Compound, Space group, Case, Method, Remark, Ionization energy [eV]
Bi3SbSe3Te3, Cm, "2D sheet, 1L", r²SCAN+D3(BJ), doubtful, 5.6